Calculations on Nb2Pd4InGa (Pmmm) with r²SCAN yield a density of states within about 0.2 eV of the Fermi level of 0.611 states/eV per atom. With GGA-PBEsol, we obtain for YNiGe2 (Cmcm) (+3% equibiaxial strain in (010), other strain components zero) a density of states within about 0.2 eV of the Fermi level of 0.414 states/eV per atom, an energy relative to the unstrained cell of 19.72 meV/atom and a mean in-plane stress, positive in tension of 5.888 GPa. Calculations on LaIrAs (I4_1md) with r²SCAN (remark: doubtful: the average over energy may be far from the value at the Fermi level itself, and can even change the other way) yield a density of states within about 0.2 eV of the Fermi level of 0.537 states/eV per atom. Calculations on Ba2Ga3Al4Ge (P-4m2) with HSE03 yield a density of states within about 0.2 eV of the Fermi level of 0.185 states/eV per atom. With SCAN+rVV10, we obtain for Nb2Ru (P-3m1) a density of states within about 0.2 eV of the Fermi level of 0.401 states/eV per atom. Calculations on MnBSi (P2_1/m) with PBEsol+SOC yield a density of states within about 0.2 eV of the Fermi level of 0.202 states/eV per atom. Calculations on Ag5Si (P-62m) with mBEEF yield a density of states within about 0.2 eV of the Fermi level of 0.335 states/eV per atom. With EV93, we obtain for BaMn3O4 (Cmmm) (same cell size and shape as BaCu3O4) a density of states within about 0.2 eV of the Fermi level of 0.381 states/eV per atom, a spin polarisation near the Fermi level of -45.05 % and a largest spin moment on one atom of 3.570 μB. With LAK, we obtain for Mo5V3 (Cmmm) a density of states within about 0.2 eV of the Fermi level of 0.516 states/eV per atom. With EV93, we obtain for Sc2Ni2Zn (Immm) (-0.75% (010) biaxial strain) a density of states within about 0.2 eV of the Fermi level of 0.644 states/eV per atom. With SCAN+rVV10, we obtain for ScMoN2 (R-3m) a density of states within about 0.2 eV of the Fermi level of 0.348 states/eV per atom and a mean Fermi velocity of 5.531 10⁵ m/s. With mBEEF, we obtain for D019 WIr3 (-0.8% (11-20) biaxial strain) a density of states within about 0.2 eV of the Fermi level of 0.507 states/eV per atom. Calculations on B2 NiTi (Pm-3m) with GGA-PBEsol yield a density of states within about 0.2 eV of the Fermi level of 1.357 states/eV per atom and a mean Fermi velocity of 3.474 10⁵ m/s. With WC, we obtain for TaMo2 (Fd-3m) (same cell size and shape as TaV2) a density of states within about 0.2 eV of the Fermi level of 1.097 states/eV per atom. With N12, we obtain for Ti4N5 (I4/m) a density of states within about 0.2 eV of the Fermi level of 0.251 states/eV per atom. With HISS, we obtain for CoPtNi2Si4 (I4mm) (on the lattice of CoPtNi2Al4) a density of states within about 0.2 eV of the Fermi level of 0.181 states/eV per atom. Calculations on Gd3S2F4 (I4/mmm) (under uniaxial strain of +1.5% in the [001] direction) with HSEsol yield a density of states within about 0.2 eV of the Fermi level of 0.146 states/eV per atom, a spin polarisation near the Fermi level of 50.49 %, a largest spin moment on one atom of 7.026 μB, an energy relative to the unstrained cell of 1.475 meV/atom and a uniaxial stress, positive in tension of 1.802 GPa. Calculations on LiYbAu2P2 (P-3m1) (same cell size and shape as LiYbCu2P2) with GGA-PBEsol yield a density of states within about 0.2 eV of the Fermi level of 0.531 states/eV per atom, a shear modulus (Hill average) of 36.28 GPa, a Young's modulus (Hill average) of 102.0 GPa, an elastic constant C11 of 318.9 GPa, an elastic constant C12 of 163.2 GPa and an elastic constant C13 of 129.0 GPa. Calculations on Cr3B4 (Immm) (under uniaxial strain of -0.8% in the [001] direction) with v2-sregTM yield a density of states within about 0.2 eV of the Fermi level of 0.645 states/eV per atom. With PBEsol+SOC, we obtain for CoNiCu (P4/nmm) a density of states within about 0.2 eV of the Fermi level of 0.912 states/eV per atom, a largest spin moment on one atom of 1.660 μB and a largest orbital moment on one atom, in size of 0.076 μB. Calculations on Cu7Ag2 (P-31m) (sheared by +3% between the [0001] and [1-100] axes) with GGA-PBEsol (remark: doubtful) yield a density of states within about 0.2 eV of the Fermi level of 0.269 states/eV per atom. Calculations on GaBSbAs (Pmm2) with WC yield a density of states within about 0.2 eV of the Fermi level of 0.049 states/eV per atom. Calculations on Ti2S (P63/mmc) with r²SCAN yield a density of states within about 0.2 eV of the Fermi level of 0.691 states/eV per atom, a shear modulus (Hill average) of 72.11 GPa, a Young's modulus (Hill average) of 183.3 GPa, an elastic constant C11 of 192.4 GPa, an elastic constant C12 of 95.93 GPa and an elastic constant C13 of 86.28 GPa. With LDA, we obtain for ScNi2 (Fd-3m) a density of states within about 0.2 eV of the Fermi level of 0.723 states/eV per atom.